{"formula": "Sr3Y3MgTe8", "sg": "R-3m, No. 166", "xc": "r²SCAN+rVV10", "width of hyperbolic range [eV]": 0.00, "mean interband ε2 from 800 to 2500 nm": 0.36}
{"formula": "Nb2NiIr", "sg": "P4/mmm, No. 123", "xc": "r²SCAN", "width of hyperbolic range [eV]": 0.00, "mean interband ε2 from 800 to 2500 nm": 38}
{"formula": "BaSrPdCu", "sg": "R3m, No. 160", "xc": "r²SCAN+rVV10", "width of hyperbolic range [eV]": 0.00, "mean interband ε2 from 800 to 2500 nm": 21}
{"formula": "Ta3Nb2W", "sg": "Imma", "xc": "r²SCAN", "width of hyperbolic range [eV]": 0.00, "mean interband ε2 from 800 to 2500 nm": 18}
{"formula": "RhPd2In3", "sg": "P4/mmm, No. 123", "xc": "r²SCAN", "width of hyperbolic range [eV]": 0.00, "mean interband ε2 from 800 to 2500 nm": 24}
{"formula": "Zr6PtZn", "sg": "I4/mmm, No. 139", "xc": "r²SCAN", "width of hyperbolic range [eV]": 0.00, "mean interband ε2 from 800 to 2500 nm": 55}
{"formula": "Ni3Ge", "sg": "Pmmn, No. 59", "xc": "r²SCAN", "width of hyperbolic range [eV]": 0.00, "mean interband ε2 from 800 to 2500 nm": 39}
{"formula": "MoPd6Ag", "sg": "P4/mmm, No. 123", "xc": "r²SCAN", "width of hyperbolic range [eV]": 0.00, "mean interband ε2 from 800 to 2500 nm": 60}
{"formula": "Mg6PdAg5", "sg": "P2/m", "xc": "r²SCAN", "width of hyperbolic range [eV]": 0.00, "mean interband ε2 from 800 to 2500 nm": 12}
{"formula": "NiPt2Au", "sg": "R-3m, No. 166", "xc": "r²SCAN", "width of hyperbolic range [eV]": 0.00, "mean interband ε2 from 800 to 2500 nm": 41}
{"formula": "Ba3In2Ge2", "sg": "Immm, No. 71", "xc": "r²SCAN", "width of hyperbolic range [eV]": 0.20, "mean interband ε2 from 800 to 2500 nm": 11}
{"formula": "LiSc2Te3", "sg": "Immm, No. 71", "xc": "r²SCAN+rVV10", "width of hyperbolic range [eV]": 0.02, "mean interband ε2 from 800 to 2500 nm": 2.9}
{"formula": "LaAu2Al2", "sg": "P4/nmm, No. 129", "xc": "r²SCAN", "width of hyperbolic range [eV]": 0.00, "mean interband ε2 from 800 to 2500 nm": 30}
{"formula": "TaCo4B2", "sg": "Cmmm, No. 65", "xc": "r²SCAN", "width of hyperbolic range [eV]": 0.00, "mean interband ε2 from 800 to 2500 nm": 58}
{"formula": "Sr2Pt2ZnAl", "sg": "Ibam", "xc": "r²SCAN", "width of hyperbolic range [eV]": 0.00, "mean interband ε2 from 800 to 2500 nm": 25}
{"formula": "ScNi4As2", "sg": "P4_2/mnm, No. 136", "xc": "r²SCAN", "width of hyperbolic range [eV]": 0.00, "mean interband ε2 from 800 to 2500 nm": 43}
{"formula": "BaMg5Ga3", "sg": "Cmcm, No. 63", "xc": "r²SCAN", "width of hyperbolic range [eV]": 0.00, "mean interband ε2 from 800 to 2500 nm": 39}
{"formula": "La4Pd3Al", "sg": "Pmm2", "xc": "r²SCAN", "width of hyperbolic range [eV]": 0.00, "mean interband ε2 from 800 to 2500 nm": 40}
{"formula": "Sc5IrZn4", "sg": "P4/mmm", "xc": "r²SCAN", "width of hyperbolic range [eV]": 0.00, "mean interband ε2 from 800 to 2500 nm": 11}
{"formula": "Y3Mg3Rh2Al", "sg": "P-62m, No. 189", "xc": "r²SCAN", "width of hyperbolic range [eV]": 0.00, "mean interband ε2 from 800 to 2500 nm": 38}
{"formula": "SrCa5Mg3", "sg": "P6_3/mcm, No. 193", "xc": "r²SCAN", "width of hyperbolic range [eV]": 0.00, "mean interband ε2 from 800 to 2500 nm": 28}
{"formula": "Zr2Ni2Zn3", "sg": "C2/m, No. 12", "xc": "r²SCAN", "width of hyperbolic range [eV]": 0.00, "mean interband ε2 from 800 to 2500 nm": 40}
{"formula": "Mg2Rh4AlSn", "sg": "P4/mmm, No. 123", "xc": "r²SCAN", "width of hyperbolic range [eV]": 0.00, "mean interband ε2 from 800 to 2500 nm": 22}
{"formula": "Mg5Ag6Ge", "sg": "Immm, No. 71", "xc": "r²SCAN", "width of hyperbolic range [eV]": 0.00, "mean interband ε2 from 800 to 2500 nm": 43}
{"formula": "Ni9SnSi2", "sg": "P4/mmm, No. 123", "xc": "r²SCAN", "width of hyperbolic range [eV]": 0.00, "mean interband ε2 from 800 to 2500 nm": 61}
{"formula": "SrNiP", "sg": "P6_3/mmc, No. 194", "xc": "r²SCAN", "width of hyperbolic range [eV]": 0.89, "mean interband ε2 from 800 to 2500 nm": 15}
{"formula": "ZrP2", "sg": "I4/mcm, No. 140", "xc": "r²SCAN", "width of hyperbolic range [eV]": 0.00, "mean interband ε2 from 800 to 2500 nm": 7.0}
{"formula": "Hf3PdAl3", "sg": "Cmcm, No. 63", "xc": "r²SCAN", "width of hyperbolic range [eV]": 0.00, "mean interband ε2 from 800 to 2500 nm": 32}
{"formula": "CaMg6Cu6", "sg": "Immm, No. 71", "xc": "r²SCAN", "width of hyperbolic range [eV]": 0.00, "mean interband ε2 from 800 to 2500 nm": 41}
{"formula": "BaPdZn2", "sg": "R-3m, No. 166", "xc": "r²SCAN", "width of hyperbolic range [eV]": 0.00, "mean interband ε2 from 800 to 2500 nm": 30}
{"formula": "Ti6ZnSb2", "sg": "P-62m", "xc": "r²SCAN", "width of hyperbolic range [eV]": 0.00, "mean interband ε2 from 800 to 2500 nm": 35}
{"formula": "YTiIr", "sg": "P4/nmm", "xc": "r²SCAN", "width of hyperbolic range [eV]": 0.00, "mean interband ε2 from 800 to 2500 nm": 20}